First-principles data

When a tin-on-antimony substitution (site 1 of 3) in tetragonal Zn3AgBa2Sb4 (P-4m2) (x_Sn = 12.5%) is calculated with DFT (PBEsol), the unit-cell parameter a is 4.939 Å, the c is 10.49 Å, the mean dopant-site bond length (CN = 4) is 2.731 Å and the lattice volume change on a per-atom basis is -0.146 %.
When rhombohedral Zn5Be2S4Se3 (R3m) is calculated with DFT (r2SCAN), the unit-cell parameter a is 3.794 Å and the c is 65.33 Å.
When a platinum-on-ruthenium substitution (site 4 of 4) in tetragonal ordered Ta0.75Nb0.25Ru (P4/mmm) (x_Pt = 6.25%) is calculated with DFT (r2SCAN), the unit-cell parameter a is 3.031 Å, the c is 27.65 Å, the mean dopant-site bond length (CN = 13) is 2.933 Å and the lattice volume change on a per-atom basis is 0.317 %.
When an iodine-on-tellurium substitution (site 1 of 3) in monoclinic HfTe3 (P21/m) (1 out of 24) is calculated with r2SCAN+D3(BJ), the unit-cell parameter a is 5.884 Å, the unit-cell edge length b is 3.917 Å, the c is 10.20 Å, the mean dopant-site bond length (CN = 4) is 3.019 Å and the lattice volume change on a per-atom basis is 0.370 %.